| Crystal | Symmetry | Case | Method | Bond distance r_Ti–N (bond stretched most by the load, compressive strain 20%) [Å] | Bond distance r_Ti–N (bond stretched most by the load, compressive strain 21%) [Å] | Bond distance r_Ti–N (bond stretched most by the load, compressive strain 22%) [Å] |
|---|---|---|---|---|---|---|
| titanium(III) nitride (TiN) | Fm-3m, cubic | in compression along [111], other stresses relaxed | DFT (r2SCAN) | 2.099 | 2.104 | 2.109 |